We ran HISS+SOC on the (11-20) surface of BaGaSnH (P3m1) (11.3 Å film) and found that its IP is 4.0 eV.
We ran PBEsol on Pd₂Cu₇AlSn₂ (Imm2) and found that its crystallographic density Dx is 9.327 g cm⁻³, its average nearest-neighbor distance ⟨dNN⟩ is 2.575 Å, its lattice constant a is 3.823 Å, its b is 11.31 Å, its c-axis length is 7.590 Å and its average distance from Sn to its 12 nearest neighbors is 2.726 Å.
We ran r2SCAN+D3(BJ) on V4Rh5 (I4/mmm) and found that its cell volume per atom is 13 Å^3/atom.
When the (100) surface plane of Zr₂PtGa₂ (P4/mbm) (13.0 Å thick) is calculated with PBEsol, the calculated electronic band gap is 0.0 eV.
We ran r2SCAN on the (110) surface plane of CaSc₂In₃ (P4/mmm) (10.1 Å thick) and found that its average nearest-neighbor distance ⟨dNN⟩ is 3.089 Å, its distance between the top and bottom atomic planes of the slab is 8.407 Å and its shortest interatomic distance is 3.005 Å.
When Zr2Fe8SiGe3 (Amm2) is calculated with HISS (remark: doubtful: the cell isn't fully relaxed), the electronic density of states near the Fermi level (within about 0.4 eV) is 0.264 states/eV per atom, the spin polarization near the Fermi level is -38.44 %, the highest spin moment of any atom is 3.179 Bohr magnetons and the alloy formation enthalpy from the P42/mnm parent compounds ZrFe₄Si₂ and ZrFe₄Ge₂ is -32.12 meV atom⁻¹.
We ran HSE06 on a neutral O vacancy (6-fold site) in Sr2RuZnO6 (I4/m) (40-atom cell, from the pure elements) (remark: doubtful: it includes the strain energy of another functional's geometry) and found that its formation enthalpy is 0.2 eV.
When substitutional Br on the Te site (Br_{Te}) (site 4 of 4) in a sheet of ZrTiSe₂Te₂ (substitution level 1/12) is calculated with r2SCAN, the lattice constant a is 3.774 Å, the b is 13.16 Å, the height difference Δz between the highest and lowest atoms is 3.730 Å, the average of the 3 shortest interatomic distances from the doping site is 2.810 Å and the change in the in-plane area per atom is -0.258 %.
When Cd₃HgZn₄S₈ (Pm) is calculated with PBEsol+D3, the calculated width of the largest electronic gap close to EF is 1.174 eV and the calculated highest occupied to lowest unoccupied eigenvalue gap is 1.174 eV.
When substitutional N on the O site (N_{O}) (site 5 of 5) in U₃H₂O₁₀ (P1̄) (substitution level 1/20) is calculated with PBEsol, the total spin magnetic moment of the cell is 1 Bohr magnetons and the highest spin moment of any atom is 0.292 Bohr magnetons.
We ran r2SCAN+SOC on HfZr4C4N (I4/mmm) and found that its electronic density of states near the Fermi level (within about 0.2 eV) is 0.148 states/eV per atom.
When the (112̄0) surface plane of La₂GaAl₂Ge (P6̄m2) (6.5 Å thick) is calculated with r2SCAN+SOC (remark: doubtful: it includes the strain energy of another functional's geometry), the E_surf is 1.3 J/m2.
We ran r2SCAN on substitutional P on the N site (P_{N}) (next to 3 In and 1 Sc) in Sc₂In₃AlN₆ (P31m) (substitution level 1/18) and found that its lattice constant a is 6.082 Å, its c-axis length is 5.501 Å, its average of the 4 shortest interatomic distances from the doping site is 2.426 Å and its relative variation of the volume per atom is 2.945 %.
We ran r2SCAN on substitutional Ga on the Hg site (Ga_{Hg}) (site 1 of 4) in Cd₃Hg₄Te₇ (Cm) (substitution level 1/8) and found that its lattice constant a is 33.07 Å, its b is 4.670 Å, its c-axis length is 6.534 Å, its average of the 4 shortest interatomic distances from the doping site is 2.713 Å and its relative variation of the volume per atom is -0.193 %.
When the (110) surface of AuCu4 (I4/mmm) (7.7 Å film) is calculated with HSE12s, the work function is 4.5 eV.
When MgHf₄Zn (P4/mmm) is calculated with PBEsol, the cell volume per atom is 21 Å^3/atom.